Simulation summary

Zn<sub>3</sub>Pt<sub>3</sub>ScZr<sub>2</sub> (space group Amm2)
functional: DFT (r2SCAN)
V/N: 17.3 A^3/atom

Au<sub>2</sub>Ni<sub>4</sub>Mn<sub>2</sub>N (space group I4/mmm)
functional: DFT (PBEsol)
remark: not the ground state
calculated band gap: 0.00 eV

Ga<sub>5</sub>N<sub>2</sub>As<sub>2</sub>Sb(11-20) (space group R3m), 3.7 Å thick layer
functional: hybrid DFT (HSE06)
electron affinity χ: 3.38 eV

In<sub>2</sub>S<sub>2</sub>Se, neutral vacant Se site (Va<sub>Se</sub>) in a sheet, 35-atom cell, μ<sub>i</sub> = μ<sub>i</sub>(pure element)
functional: BEEF-vdW
remark: doubtful: it includes the strain energy of another functional's geometry
defect formation energy: 1.24 eV

HoSI (space group Pmmn)
functional: optPBE-vdW
magnetization M: 1.33 μB per atom

Sn<sub>3</sub>Pd<sub>2</sub>Y<sub>3</sub> (space group P31m), Co at the Pd position (Co<sub>Pd</sub>), 1 of 6 replaced
functional: DFT (r2SCAN)
substitutional energy: 1.80 eV

Nb<sub>2</sub>Te (space group P4/nmm), I at the Te position (I<sub>Te</sub>), 1 of 8 replaced
functional: r²SCAN+SOC
density of states within about 0.4 eV of the Fermi energy: 0.646 states/eV per atom

HfYSb(001) (space group P4/nmm), 8.1 Å thick layer
functional: DFT (r2SCAN)
work function φ: 2.15 eV

CuVTa (space group Cmmm)
functional: BEEF-vdW
density of states within about 0.4 eV of the Fermi energy: 0.913 states/eV per atom
excess enthalpy over a mechanical mixture of Fmmm V<sub>2</sub>Cu and Fmmm Ta<sub>2</sub>Cu: 15.06 meV per atom

Cs<sub>8</sub>SeCl<sub>5</sub>Br<sub>2</sub> (space group P2/m), far configuration
functional: DFT (PBEsol)
total magnetic moment per cell: 2 μ_B
largest on-site spin moment: 0.843 μ_B
energy change ΔE on forming the pair from isolated defects: 0.003 eV

Ga<sub>3</sub>NbTi<sub>4</sub> (space group I4/mcm)
functional: DFT (PBEsol)
unit-cell parameter a: 10.11 Å
c-axis length: 4.992 Å
theoretical density: 6.422 g cm⁻³
average nearest-neighbour interatomic distance: 2.613 Å
minimum interatomic distance: 2.496 Å

ZnNi<sub>6</sub>Ta (space group P-6m2), Al at the Zn position (Al<sub>Zn</sub>), 1 of 6 replaced
functional: hybrid DFT (HSE06)
substitutional energy: -1.45 eV

SrMg2Zn9 (space group C2/m)
functional: DFT (PBEsol)
density of states within about 0.4 eV of the Fermi energy: 0.295 states/eV per atom

Pt2Cu3 (space group P42/m), Au substituting for Pt, 1 in 12
functional: DFT (LDA)
remark: doubtful: it includes the strain energy of another functional's geometry
substitutional energy: 0.12 eV

ordered Hf<sub>0.4</sub>Zr<sub>0.6</sub>S<sub>1.4</sub>Se<sub>0.6</sub> (space group Cm)
functional: HSE06+D3
unit-cell parameter a: 22.68 Å
unit-cell parameter b: 3.678 Å
c-axis length: 8.846 Å
theoretical density: 5.053 g cm⁻³
average nearest-neighbour interatomic distance: 2.565 Å
β (conventional cell): 103.4 degrees

V5Pd7 (space group C2/m), (110) surface, 10.3 Å film
functional: optPBE-vdW
remark: doubtful: it includes the strain energy of another functional's geometry
specific surface energy: 2.14 J/m^2